DFT results

[HSE] ordered MgTe0.25S0.75 (space group Amm2) (remark: doubtful: the cell and its end members may not have kept one structure): energy of mixing from MgTe and MgS in the P42/mnm structure = 39.46 meV/atom